Calculated properties

CoSb3 [Im-3]
functional: r²SCAN
density: 7.59 g/cm³
energy above competing phases: -74 meV/atom
cohesive energy: 3.23 eV/atom
experiment: density = 7.64 g/cm³ (skutterudite)

Cs2WS4 [Cmc21]
functional: r2SCAN+rVV10
density: 4.11 g/cm³
energy above competing phases: 40 meV/atom
cohesive energy: 4.36 eV/atom

Li2Mn3V2Cl12 [C2/m]
functional: GGA-PBE
density: 2.94 g/cm³
energy above competing phases: 55 meV/atom
cohesive energy: 3.51 eV/atom

BPS4 [I222]
functional: r2SCAN+rVV10
density: 2.17 g/cm³
energy above competing phases: -20 meV/atom
cohesive energy: 4.05 eV/atom
experiment: density = 1.98 g/cm³ (α, orthorhombic, experimental, not X-ray)